## amorphous WO3 with 4.1 OH per nm² (a model of tungsten's native oxide), carrying the product of O-H* + RuCpEt(CO)2 → O-Ru(C5H5)(CO)2* + C2H6, reaction Ru(C5H5)(CO)2* + H2 → RuH(C5H5)(CO)2* + H* (with that H on an atom that held the fragment, and then RuC7H6O2 leaves to the gas), at a gas pressure of 10 Pa, in a 1.46 nm² simulation cell
transition-state theory on ωB97M-V//r2SCAN+rVV10 results
remark: not checked against measurements; an upper limit; one patch of a glass that a learned potential made; the precursor's own reaction is doubtful
log10 of the net rate per site in s⁻¹ at 150 °C, ignoring competing reactions: -8.7
log10 of the net rate per site in s⁻¹ at 250 °C, ignoring competing reactions: -6.3
log10 of the net rate per site in s⁻¹ at 350 °C, ignoring competing reactions: -4.6
log10 of the net rate per site in s⁻¹ at 450 °C, ignoring competing reactions: -3.4

## bare Ru(0001), reaction HfCl4 → HfCl3* + Cl* at a full inhibitor layer of acetone (bound by acetone → C3H5O* + ½ H2; 4.4 per nm²), 1.57 nm² cell, gas at 10 Pa
transition-state theory on rev-vdW-DF2//r2SCAN+rVV10 results
remark: not checked against measurements; from a constrained structure, not a true saddle; the inhibitors move aside, over an unknown barrier; the product can fall back, so it assumes a further step that takes 1 s; the top may be a constrained point on the way into the layer; with estimated vibrations
log10 of the net rate per site in s⁻¹ at 150 °C, ignoring competing reactions: -1.6
log10 of the net rate per site in s⁻¹ at 250 °C, ignoring competing reactions: -3.8
log10 of the net rate per site in s⁻¹ at 350 °C, ignoring competing reactions: -5.3

## amorphous HfO2 with 6.7 OH per nm², carrying the product of O-H* + MoO2Br2 → O-MoO2Br* + HBr, reaction MoO2Br* + H2 → MoHO2* + HBr, 1.19 nm² cell, gas at 10 Pa
transition-state theory on rev-vdW-DF2//r2SCAN+rVV10 results
remark: not checked against measurements; one patch of a glass that a learned potential made
log10 of the net rate per site in s⁻¹ at 150 °C, ignoring competing reactions: -10.8
log10 of the net rate per site in s⁻¹ at 250 °C, ignoring competing reactions: -8.1
log10 of the net rate per site in s⁻¹ at 350 °C, ignoring competing reactions: -6.4
log10 of the net rate per site in s⁻¹ at 450 °C, ignoring competing reactions: -5.2

## bare TiN(100), reaction Ru(chd)(CO)3 → Ru(chd)(CO)2* + CO* (Ru(chd)(CO)3 = tricarbonyl(1,3-cyclohexadiene)ruthenium) at a full inhibitor layer of ethanol (bound by EtOH → C2H5O* + ½ H2; 6.7 per nm²), less one molecule per cell,, 1.78 nm² cell, gas at 10 Pa
transition-state theory on rev-vdW-DF2//r2SCAN+rVV10 results
remark: not checked against measurements; an unconfirmed saddle; the product can fall back, so it assumes a further step that takes 1 s; with estimated vibrations
log10 of the net rate per site in s⁻¹ at 150 °C, ignoring competing reactions: -27.7
log10 of the net rate per site in s⁻¹ at 250 °C, ignoring competing reactions: -25.3
log10 of the net rate per site in s⁻¹ at 350 °C, ignoring competing reactions: -23.7

## dried amorphous SiO₂ surface exposing strained Si sites (free OH density 1.4 nm⁻²), reaction O-H* + Ru(tmm)(CO)3 → O-Ru(CO)3(tmm·H)* (Ru(tmm)(CO)3 = tricarbonyl(trimethylenemethane)ruthenium) at a full inhibitor layer of (dimethylamino)trimethylsilane (bound by SiMe3(NMe2) → SiC3H9* + C2H6N*; 0.7 per nm²), at a gas pressure of 10 Pa, in a 1.45 nm² simulation cell
transition-state theory on rev-vdW-DF2//r2SCAN+rVV10 results
remark: not checked against measurements; one patch of a glass that a learned potential made; the product can fall back, so it assumes a further step that takes 1 s; the slab has a lower form; with estimated vibrations
log10 of the net rate per site in s⁻¹ at 150 °C, ignoring competing reactions: -7.5
log10 of the net rate per site in s⁻¹ at 250 °C, ignoring competing reactions: -8.4
log10 of the net rate per site in s⁻¹ at 350 °C, ignoring competing reactions: -9.2

## amorphous Si₃N₄ surface with 4.3 NH₂ nm⁻² and 4.3 NH nm⁻², reaction CCTBA → Co2(CO)5(C6H10)* + CO (CCTBA = dicobalt hexacarbonyl tert-butylacetylene), at a gas pressure of 10 Pa, in a 1.16 nm² simulation cell
transition-state theory on optB88-vdW//r2SCAN+rVV10 results
remark: r2SCAN+rVV10 missed its lab check on sticking probabilities; a lower, reacted state exists; its edge-sharing tetrahedra may be unusually reactive; one patch of a glass that a learned potential made; the adsorbed and transition states count from slightly different forms of the surface; the reference surface relaxed to a lower form; the slab has a lower form
log10 of the net rate per site in s⁻¹ at 150 °C, ignoring competing reactions: -2.6
log10 of the net rate per site in s⁻¹ at 250 °C, ignoring competing reactions: -2.1
log10 of the net rate per site in s⁻¹ at 350 °C, ignoring competing reactions: -1.8
log10 of the net rate per site in s⁻¹ at 450 °C, ignoring competing reactions: -1.6

## bare Mo(110), reaction [C6H6N]* + MoF6 → F* + [C6H6N]MoF5* at a full inhibitor layer of aniline (bound by aniline → C6H6N* + ½ H2; 2.6 per nm²), 1.54 nm² cell, gas at 10 Pa
transition-state theory on r2SCAN+rVV10 results
remark: not checked against measurements; each molecule is taken to wait as the bound ion; the adsorbed precursor is ionized, so this holds only at about one per cell; the product can fall back, so it assumes a further step that takes 1 s; with estimated vibrations
log10 of the net rate per site in s⁻¹ at 250 °C, ignoring competing reactions: -4.3
log10 of the net rate per site in s⁻¹ at 400 °C, ignoring competing reactions: -3.6
log10 of the net rate per site in s⁻¹ at 550 °C, ignoring competing reactions: -3.1

## bare (001) face of TiSi₂ in the C54 structure (Strukturbericht notation), reaction Hf(NMe2)4 → Hf(NMe2)3* + NMe2* (Hf(NMe2)4 = tetrakis(dimethylamido)hafnium) at a full inhibitor layer of ethanol (bound by EtOH → C2H5O* + H*; 5.1 per nm²), less one molecule per cell,, at a gas pressure of 10 Pa, in a 1.57 nm² simulation cell
transition-state theory on optB88-vdW//r2SCAN+rVV10 results
remark: not checked against measurements; a lower path may exist; from a constrained structure, not a true saddle; the product can fall back, so it assumes a further step that takes 1 s; the slab has a lower form; with estimated vibrations
log10 of the net rate per site in s⁻¹ at 150 °C, ignoring competing reactions: -22.8
log10 of the net rate per site in s⁻¹ at 250 °C, ignoring competing reactions: -22.1
log10 of the net rate per site in s⁻¹ at 350 °C, ignoring competing reactions: -21.5

## H-capped germanium (100)-(2×1) surface, one H on each atom of the dimers, reaction Ge-H* + MoF6 → Ge-F* + MoHF5, at a gas pressure of 10 Pa, in a 1.28 nm² simulation cell
transition-state theory on optB88-vdW//r2SCAN+rVV10 results
remark: r2SCAN+rVV10 missed its lab check on sticking probabilities; a higher saddle may lie on the way; an electron probably moves on adsorption; the path was followed in a higher electronic state
log10 of the net rate per site in s⁻¹ at 150 °C, ignoring competing reactions: -5.4
log10 of the net rate per site in s⁻¹ at 250 °C, ignoring competing reactions: -3.4
log10 of the net rate per site in s⁻¹ at 350 °C, ignoring competing reactions: -2.4
log10 of the net rate per site in s⁻¹ at 450 °C, ignoring competing reactions: -1.8

## pristine Ta(110), reaction MoF6 → MoF4* + F* + F* (in which further bonds part too), at a gas pressure of 10 Pa, in a 1.23 nm² simulation cell
transition-state theory on r2SCAN+rVV10 results
remark: this method missed its lab check on sticking probabilities; a higher saddle may lie on the way; a lower path may exist; from a constrained structure, not a true saddle; its electronic state is in doubt; other bonds change too; the adsorbed molecule has a nearly broken bond; the path was followed in a higher electronic state; with estimated vibrations
log10 of the net rate per site in s⁻¹ at 150 °C, ignoring competing reactions: 4.2
log10 of the net rate per site in s⁻¹ at 250 °C, ignoring competing reactions: 4.2
log10 of the net rate per site in s⁻¹ at 350 °C, ignoring competing reactions: 4.2
log10 of the net rate per site in s⁻¹ at 450 °C, ignoring competing reactions: 4.1

## pristine Co(0001), reaction [C2H5O]* + MoCl5 → Cl* + [C2H5O]MoCl4* at a full inhibitor layer of ethanol (bound by EtOH → C2H5O* + ½ H2; 5.4 per nm²), at a gas pressure of 10 Pa, in a 1.47 nm² simulation cell
transition-state theory on optB88-vdW//r2SCAN+rVV10 results
remark: not checked against measurements; from a constrained structure, not a true saddle; its electronic state is in doubt; the adsorbed precursor is ionized, so this holds only at about one per cell; the product can fall back, so it assumes a further step that takes 1 s; the rate leaves out the wait in a deeper state, so may be far too fast; the separated products may be too high; the top may be a constrained point on the way into the layer; with estimated vibrations
log10 of the net rate per site in s⁻¹ at 250 °C, ignoring competing reactions: -6.3
log10 of the net rate per site in s⁻¹ at 400 °C, ignoring competing reactions: -6.0
log10 of the net rate per site in s⁻¹ at 550 °C, ignoring competing reactions: -7.4

## amorphous Al2O3 with 7.2 OH per nm², reaction Ru(PhEt)(Et-chd) → Ru(PhEt)* + Et-chd (Ru(PhEt)(Et-chd) = (1-ethyl-1,4-cyclohexadiene)(ethylbenzene)ruthenium), 1.11 nm² cell, gas at 10 Pa
transition-state theory on rev-vdW-DF2//r2SCAN+rVV10 results
remark: this method missed its lab check on sticking probabilities; a lower path may exist; an upper limit; from a constrained structure, not a true saddle; one patch of a glass that a learned potential made; the slab has a lower form; with estimated vibrations
log10 of the net rate per site in s⁻¹ at 150 °C, ignoring competing reactions: -20.6
log10 of the net rate per site in s⁻¹ at 250 °C, ignoring competing reactions: -17.1

## pristine W(110), reaction HfCp(OMe)3 → Hf(C5H5)(OMe)2* + OMe* (HfCp(OMe)3 = (cyclopentadienyl)trimethoxohafnium) at a full inhibitor layer of aniline (bound by aniline → C6H6N* + ½ H2; 2.7 per nm²), at a gas pressure of 10 Pa, in a 1.48 nm² simulation cell
transition-state theory on r2SCAN+rVV10 results
remark: not checked against measurements; from a constrained structure, not a true saddle; the final products' energy is unknown; with estimated vibrations
log10 of the net rate per site in s⁻¹ at 150 °C, ignoring competing reactions: -32.4
log10 of the net rate per site in s⁻¹ at 250 °C, ignoring competing reactions: -27.4
log10 of the net rate per site in s⁻¹ at 350 °C, ignoring competing reactions: -24.0

## amorphous Ta₂O₅ surface bearing 4.7 OH groups per nm², reaction SiMe3(NMe2) → SiMe3* + NMe2* (SiMe3(NMe2) = (dimethylamino)trimethylsilane), at a gas pressure of 10 Pa, in a 1.27 nm² simulation cell
transition-state theory on ωB97M-V//r2SCAN+rVV10 results
remark: r2SCAN+rVV10 missed its lab check on sticking probabilities; one patch of a glass that a learned potential made; the product can fall back, so it assumes a further step that takes 1 s; the slab has a lower form; with estimated vibrations
log10 of the net rate per site in s⁻¹ at 150 °C, ignoring competing reactions: 0.0

## pristine Cu(111), reaction Co(CO)3(NO) → Co(CO)3* + NO* at a full inhibitor layer of aniline (bound by aniline → C6H6N* + ½ H2; 5.4 per nm²), at a gas pressure of 10 Pa, in a 1.48 nm² simulation cell
transition-state theory on r2SCAN+rVV10 results
remark: not checked against measurements; a structure isn't fully relaxed; a surface atom is drawn up, over an unknown barrier; from a constrained structure, not a true saddle; the final products' energy is unknown; with estimated vibrations
log10 of the net rate per site in s⁻¹ at 150 °C, ignoring competing reactions: -64.8
log10 of the net rate per site in s⁻¹ at 250 °C, ignoring competing reactions: -52.5
log10 of the net rate per site in s⁻¹ at 350 °C, ignoring competing reactions: -44.1

## hydroxylated wurtzite ZnO(0001) (5.6 bridging OH/nm²), reaction RuCp2 → Ru(C5H5)* + C5H5* (RuCp2 = bis(cyclopentadienyl)ruthenium), at a gas pressure of 10 Pa, in a 1.08 nm² simulation cell
transition-state theory on r2SCAN+rVV10 results
remark: this method missed its lab check on sticking probabilities; crowded by its periodic images; from a constrained structure, not a true saddle; the polar slab has an unscreened field; the product can fall back, so it assumes a further step that takes 1 s; with estimated vibrations
log10 of the net rate per site in s⁻¹ at 150 °C, ignoring competing reactions: -18.1
log10 of the net rate per site in s⁻¹ at 250 °C, ignoring competing reactions: -17.2
log10 of the net rate per site in s⁻¹ at 350 °C, ignoring competing reactions: -16.7
log10 of the net rate per site in s⁻¹ at 450 °C, ignoring competing reactions: -16.2

## Si₀.₅Ge₀.₅(100)-(2×1) with the dangling bond of each dimer atom saturated by one H, reaction MoF6 → MoF5* + F* (opening one of the surface's Si-Ge bonds), at a gas pressure of 10 Pa, in a 1.22 nm² simulation cell
transition-state theory on r2SCAN+rVV10 results
remark: this method missed its lab check on sticking probabilities; a spin crossing wasn't calculated; an electron probably moves on adsorption; from a constrained structure, not a true saddle; its electronic state is in doubt; one random arrangement of the alloy; the path was followed in a higher electronic state; the product can fall back, so it assumes a further step that takes 1 s; with estimated vibrations
log10 of the net rate per site in s⁻¹ at 150 °C, ignoring competing reactions: -6.9
log10 of the net rate per site in s⁻¹ at 250 °C, ignoring competing reactions: -8.1
log10 of the net rate per site in s⁻¹ at 350 °C, ignoring competing reactions: -8.8
log10 of the net rate per site in s⁻¹ at 450 °C, ignoring competing reactions: -9.4

## Cu2O(100) with 5.6 bridging OH per nm² (a model of copper's native oxide), carrying the product of O-H* + Ru(EtCp)(dmpd) → O-Ru(EtCp)* + Hdmpd, reaction Ru(EtCp)* + H2 → RuH* + EtCpH, at a gas pressure of 10 Pa, in a 1.43 nm² simulation cell
transition-state theory on r2SCAN+rVV10 results
remark: not checked against measurements; a spin crossing wasn't calculated; the precursor's own reaction is doubtful; the product can fall back, so it assumes a further step that takes 1 s
log10 of the net rate per site in s⁻¹ at 150 °C, ignoring competing reactions: -12.3
log10 of the net rate per site in s⁻¹ at 250 °C, ignoring competing reactions: -12.0
log10 of the net rate per site in s⁻¹ at 350 °C, ignoring competing reactions: -11.3
log10 of the net rate per site in s⁻¹ at 450 °C, ignoring competing reactions: -8.7

## pristine Pt(111), reaction MoO2Cl2 → MoO2Cl* + Cl* at a full inhibitor layer of butylphosphonic acid (bound by BuPO3H2 → PC4H10O3* + ½ H2; 4.8 per nm²), at a gas pressure of 10 Pa, in a 1.67 nm² simulation cell
transition-state theory on r2SCAN+rVV10 results
remark: not checked against measurements; from a constrained structure, not a true saddle; the product can fall back, so it assumes a further step that takes 1 s; the top may be a constrained point on the way into the layer; with estimated vibrations
log10 of the net rate per site in s⁻¹ at 250 °C, ignoring competing reactions: -10.7
log10 of the net rate per site in s⁻¹ at 400 °C, ignoring competing reactions: -11.3
log10 of the net rate per site in s⁻¹ at 550 °C, ignoring competing reactions: -11.6

## bare tetragonal W₂N(001), β-Mo₂N-type, reaction Ru(EtCp)2 → C14H17Ru* + H* (by C-H scission, on the surface's metal atoms; Ru(EtCp)2 = bis(ethylcyclopentadienyl)ruthenium) at a full inhibitor layer of (dimethylamino)trimethylsilane (bound by SiMe3(NMe2) → SiC5H14N* + ½ H2; 2.0 per nm²), less one molecule per cell,, at a gas pressure of 10 Pa, in a 1.46 nm² simulation cell
transition-state theory on rev-vdW-DF2//r2SCAN+rVV10 results
remark: not checked against measurements; an unconfirmed saddle; assumes that the H is carried off; its electronic state is in doubt; the slab has a lower form; with estimated vibrations
log10 of the net rate per site in s⁻¹ at 150 °C, ignoring competing reactions: 3.2
log10 of the net rate per site in s⁻¹ at 250 °C, ignoring competing reactions: 2.1
log10 of the net rate per site in s⁻¹ at 350 °C, ignoring competing reactions: 1.4

## a-MoO₃ surface (4.1 OH nm⁻²) representing the native oxide of molybdenum, reaction [C4H10O3P]* + Ru(tmm)(CO)3 → [C4H10O3P]Ru(tmm)(CO)2* + CO (Ru(tmm)(CO)3 = tricarbonyl(trimethylenemethane)ruthenium) at a full inhibitor layer of butylphosphonic acid (bound by BuPO3H2 + OH* → PC4H10O3* + H2O; 3.4 per nm²), less one molecule per cell,, at a gas pressure of 10 Pa, in a 1.46 nm² simulation cell
transition-state theory on r2SCAN+rVV10 results
remark: not checked against measurements; a structure isn't fully relaxed; from a constrained structure, not a true saddle; its electronic state is in doubt; may be too low, as electrons probably enter the slab's coarsely sampled conduction band; one patch of a glass that a learned potential made; the reference layer relaxed to a lower form; with estimated vibrations
log10 of the net rate per site in s⁻¹ at 150 °C, ignoring competing reactions: -15.5
log10 of the net rate per site in s⁻¹ at 250 °C, ignoring competing reactions: -12.6
log10 of the net rate per site in s⁻¹ at 350 °C, ignoring competing reactions: -10.7